1. alpha-tungsten monoboride, averaged over orientations, single crystal with fully diffuse surfaces: r2SCAN + a Boltzmann size-effect model (remark: not checked against measurements; its bulk resistivity comes from a calculation that missed its lab check) square-wire resistivity at 295 K (5 nm wide) 36.6 μΩ cm, square-wire resistivity at 295 K (10 nm wide) 25.6 μΩ cm, square-wire resistivity at 295 K (20 nm wide) 20.0 μΩ cm, square-wire resistivity at 295 K (50 nm wide) 16.9 μΩ cm
2. Ta₃B₄ in Immm, (110) top surface, current along [1-10], single crystal with fully diffuse surfaces: r2SCAN + a Boltzmann size-effect model (remark: not checked against measurements; its bulk resistivity comes from a calculation that missed its lab check) square-wire resistivity at 295 K (5 nm wide) 24.2 μΩ cm, square-wire resistivity at 295 K (10 nm wide) 16.6 μΩ cm, square-wire resistivity at 295 K (20 nm wide) 12.6 μΩ cm